BiSb3Se3Te3, neutral missing Se atom (v(Se)) (next to 2 Bi and 4 Sb) in a sheet, 20-atom supercell, elemental reference states | GGA-PBE | formation energy: 1.82 eV
FeCoB (space group Fmmm), (110) surface, 7.1 Å film | GGA-PBEsol | net magnetic moment μ: 1.05 μ_B/atom
ordered AlP0.5As0.5 (space group Pmn2_1) | GGA-PBEsol | Debye temperature derived from elastic moduli: 443.0 K
Mo2CB (space group R-3m) | DFT-LDA | unit-cell edge length a: 3.105 Å | c-axis length: 15.06 Å
β-divanadium hydride (space group C2/m), substitutional Cr on the vanadium site (Cr(V)), substitution level 1/24 | r2SCAN+rVV10 | energy of substitution: 0.44 eV
FeTeS (space group Pmn2_1) | revTPSS | hole effective mass (harmonic mean over directions): 0.594 m_0
GeBiSbSe4 (space group R3m), neutral Sb vacancy, 28-atom cell, from the pure elements | PET-OMAD-S (machine-learned potential) (remark: doubtful: it includes the strain energy of another functional's geometry) | formation energy: 1.36 eV
ScSb3Se2Te4, neutral Te-on-Se antisite (Te(Se)) (3-fold site) in a sheet, cell size N_atoms = 20 | GGA-PBE (remark: doubtful) | EA: 3.99 eV
wurtzite CdS (space group P63mc), (10-10) surface, 10.7 Å film | r2SCAN meta-GGA | EA: 4.32 eV; vs experiment: CdS (P63mc): electron affinity = 4.5 eV
CdI2-type iron(II) bromide, nanosheet, 3-layer | rev-vdW-DF2 | N(E) within ~0.2 eV of EF: 0.939 states/eV per atom | spin polarization ratio near the Fermi energy: -100 % | largest single-site spin moment (m_max): 3.452 μ_B
Al5P3As2 (space group R3m), (11-20) surface, 3.9 Å film | GGA-PBEsol | calculated min. direct gap: 2.167 eV
orthorhombic ZnSb (space group Pbca), (010) surface, 3.9 Å film | HSE06@PBE | calculated min. direct gap: 1.749 eV
Cs3AlO3 (space group P2_1/c), substitutional P on the O site (P(O)) (site 2 of 3), substitution level 1/12 | r2SCAN meta-GGA (remark: doubtful: it includes the strain energy of another functional's geometry) | energy of substitution: 5.04 eV
ordered Cd0.5Zn0.5Te (space group P3m1), (11-20) face, 4.4 Å slab | HSE06 hybrid DFT | E_vac − E_VBM: 6.09 eV
rock-salt yttrium bismuthide, (001) face, 12.7 Å slab | GGA-PBE | average nearest-neighbour interatomic distance: 3.122 Å | extent of the slab's atomic coordinates along the surface normal: 9.838 Å | shortest interatomic distance: 3.070 Å
Sc2VN3 (space group P-3m1), (10-10) face, 10.5 Å slab | DFT-LDA | N(E) within ~0.2 eV of EF: 0.396 states/eV per atom